MgZn2HgSTe3 in Pm, monoclinic by PBEsol+D3(BJ) (remark: doubtful: it includes the strain energy of another functional's geometry) → MgZn3STe3–MgHg3STe3 mixing energy (Pm endmembers as reference) -4.586 meV/atom
MgZnHg2STe3 in Pm, monoclinic by DFT-r2SCAN (remark: doubtful: it includes the strain energy of another functional's geometry) → MgZn3STe3–MgHg3STe3 mixing energy (Pm endmembers as reference) 3.046 meV/atom